Calculated properties

trigonal Sb$_{2}$Se (space group P$\bar{3}$m1), metal: Li, role: anode | r2SCAN+D4 | V$_{avg}$ (vs. Li, lower cutoff 0.05 V): 1.21 V | Li storage capacity down to 0.05 V: 665 mAh/g | volume expansion on discharge to 0.05 V vs. Li metal: 140 %